Computed values

Task: estimate the DFT (r2SCAN) result for Na₃Au(S₂O₃)₂·2H₂O [P2₁/c, monoclinic].
Answer: electron effective mass along the b axis 5.0 m0, electron mass parallel to the c-axis 6.9 m0 and effective mass of electrons normal to the (100) plane 22 m0